DFT results

Within PBE, the (101) surface of La3Si (space group I4/mmm) is found to have a surface energy of 0.49 J/m².